HSE06 + spin-orbit coupling run on Zr2TiNi3PdAs4 in Pm finished: electrical conductivity per relaxation time σ/τ of the undoped material in its most conductive direction at 300 K = 29 ×10¹⁸ per Ω m s, electrical conductivity per relaxation time σ/τ of the undoped material in its most conductive direction at 600 K = 32 ×10¹⁸ per Ω m s, electrical conductivity per relaxation time σ/τ of the undoped material in its most conductive direction at 900 K = 38 ×10¹⁸ per Ω m s, intrinsic conductivity per relaxation time σ/τ at 300 K along the second most conductive axis = 20 ×10¹⁸ per Ω m s, intrinsic conductivity per relaxation time σ/τ at 600 K along the second most conductive axis = 21 ×10¹⁸ per Ω m s, intrinsic conductivity per relaxation time σ/τ at 900 K along the second most conductive axis = 24 ×10¹⁸ per Ω m s
r2SCAN + spin-orbit coupling run on Rb2TeSe4 in C2/m (remark: The undoped crystal's own electrons and holes change the coefficient by 10 μV/K or more up to 10¹⁸ per cm³ at 900 K, and the second set's often at heavier doping and lower temperature too. Those values hang on the gap, and on giving electrons and holes the same relaxation time. r2SCAN usually makes a gap too narrow. HSE06 gives these bands a gap of 1.62 eV) finished: electrical conductivity per relaxation time σ/τ of the undoped material in its most conductive direction at 600 K = 0.00043 ×10¹⁸ per Ω m s, electrical conductivity per relaxation time σ/τ of the undoped material in its most conductive direction at 900 K = 0.034 ×10¹⁸ per Ω m s, intrinsic conductivity per relaxation time σ/τ at 600 K along the second most conductive axis = 0.00012 ×10¹⁸ per Ω m s, intrinsic conductivity per relaxation time σ/τ at 900 K along the second most conductive axis = 0.0075 ×10¹⁸ per Ω m s, smallest eigenvalue of the σ/τ tensor at zero doping and 600 K = 0.00011 ×10¹⁸ per Ω m s, smallest eigenvalue of the σ/τ tensor at zero doping and 900 K = 0.0070 ×10¹⁸ per Ω m s
HSE06 + spin-orbit coupling run on CoAuSe2 in R-3m finished: σ/τ (undoped, 300 K) = 0.0023 ×10¹⁸ per Ω m s, σ/τ (undoped, 600 K) = 0.20 ×10¹⁸ per Ω m s, σ/τ (undoped, 900 K) = 1.2 ×10¹⁸ per Ω m s
HSE06 + spin-orbit coupling run on AuAlTe2 in Ibam finished: σ/τ (undoped, 900 K) = 0.00075 ×10¹⁸ per Ω m s